Calculated properties

Crystal	System	Functional	Remark	Result
nitrided SiO₂ on the 4H-SiC{0001} faces	C atom (bonded to 2 H at 1.09 Å and 2 Si at 1.93 to 1.97 Å; bonded to the added H; 1.3 Å into the amorphous SiO2 from the interface at the Si face (0001) of 4H-SiC) at interstitial H (charge 0; spin moment 1 μB; 1.5 Å into the amorphous SiO2 from the interface at the Si face (0001) of 4H-SiC) in a stack	HSE06 ΔSCF	atoms' shifts narrowly missed their lab check; one small model of the interface; the mean of any spin-split line; includes a wider rearrangement of the stack; atoms move off their sites; includes this model's interface dipole	core-level C 1s binding-energy shift (relative to the mean line inside the 4H-SiC without the defect) 0.46 eV
amorphous indium gallium zinc oxide with an atomic ratio of In:Ga:Zn = 3:2:1	O atom (bonded to 4 In; 2.56 Å from the defect) at an O vacancy holding one H (charge +1; as H on metal; the missing O was bonded to 4 In; nearest metals In at 2.0 Å, In at 2.2 Å, In at 2.2 Å, In at 2.3 Å and Ga at 3.3 Å)	HSE06 on r2SCAN geometries	such values missed their lab check; a learned potential made the glass	quadrupole coupling C_Q of ¹⁷O 2.80 MHz